Simulation summary

formula; symmetry; system; method; remark; substitution energy E_sub [eV]
2H-MoS2; -; Zn_{Mo} center, 1 out of 18; PET-OMat-S+D3(BJ) (machine-learned potential); -; 4.5
Li2GeZrSe4; P2/m; Cl_{Se} center (next to 1 Ge, 3 Li and 2 Zr), 1 out of 16; BLYP; doubtful: it includes the strain energy of another functional's geometry; -0.6